in-plane migration of the substitutional Cu plus Al-site vacancy pair along the Σ3 (112)[1-10] symmetric tilt boundary of IrAl with the CsCl structure; RPBE (remark: not checked against measurements); energy of the defect at the boundary minus that of the same defect in bulk IrAl 0.49 eV
amorphous oxide with a metal composition of In:Ga:Zn = 10:1:1, In atom (bonded to 6 O; to 5 O without the defect; 2.63 Å from the defect) at interstitial H (charge -1; as a hydroxyl; nearest metals In at 2.5 Å, In at 2.6 Å, In at 2.7 Å, In at 2.7 Å and In at 3.0 Å); r²SCAN (remark: such values missed their lab check, which had only other elements; a learned potential made the glass; it may ionize in a larger cell; metals trap two of the electrons, and in HSE06 such forms are almost never as stable as charge +1; includes a lasting rearrangement of the glass); ¹¹⁵In quadrupolar coupling constant C_Q -128 MHz; quadrupole asymmetry parameter η 0.82
Zn2SnO4 (P4122) with 6.25% of the Zn sites occupied by Mo (1.5×10²¹ cm⁻³), periodic array of neutral dopants, site beside 6 O, at the undoped r2SCAN lattice, no spin-orbit coupling; r²SCAN (remark: not checked against measurements; one dopant per cell can't show mixed charge states); no. of mobile electrons per dopant atom 1
hydroxylated α-Al2O3(0001), with 15.3 bridging OH per nm², Cl atom (bonded to Nb; accepting an H bond from O; one of 5 alike) of intact adsorbed NbCl5, coverage 0.73 per nm²; r²SCAN on r²SCAN+rVV10 geometries (remark: a bond of the surface opens); net Bader charge of the chlorine atom in the ground state -0.55 e; q_Bader(Cl) with the core hole (hole charge included) 0.06 e; adsorbate Bader electron gain in the core-hole state (overstates charge transfer) 0.15; full span of initial-state Cl 2p3/2 XPS shifts within the set of like atoms (highest − lowest) 0.30 eV
amorphous In-Zn-O with In:Zn = 2:1, In atom (bonded to 6 O at 2.09 to 2.36 Å), defect-free, quenched sample 8; HSE06 on r²SCAN geometries (remark: such values missed their lab check, which had only other elements; a learned potential made the glass); ¹¹⁵In quadrupolar coupling constant C_Q -133 MHz
Si0.5Ge0.5(100)-p(2×2) (clean, asymmetric-dimer model), surface Ge atom (bonded to 3 Si, and to C of the adsorbate; 0.5 Å below the adsorbate-free surface's top heavy atom) beside intact adsorbed RuCp2, coverage 0.82 per nm²; r²SCAN ΔSCF on r²SCAN+rVV10 geometries (remark: its lab check passed, but had no case like this; one random arrangement of the alloy; partly dissociated, with a bond stretched by over 18%; a 3p hole stands in for the 3d one); Ge 3d5/2 binding energy (referenced to the vacuum level of the adsorbate-free surface, calibrated to one measured line) 33.89 eV; binding energy offset of the germanium 3d5/2 photoemission peak from the substrate's own peak -0.02 eV; initial-state component of the Ge 3d5/2 binding energy shift with respect to the substrate line -0.11 eV; ΔBE_final(Ge 3d5/2) vs. substrate peak 0.09 eV
gaseous InCl2(dmp), name: dichloro(3-dimethylaminopropyl)indium; binary-encounter-Bethe (BEB) theory on G0W0 levels//ωB97X-D3(BJ) (remark: not checked against measurements); peak position of the electron-impact ionization cross section 73 eV
ZrCp(NMe2)3 adsorbed on fluorinated bixbyite In2O3(111), with 3.4 bridging F per nm², coverage 0.56 per nm², intact; r²SCAN+rVV10 (remark: not checked against measurements; a bond of the surface opens); E_ads (negative for stable adsorption) -2.76 eV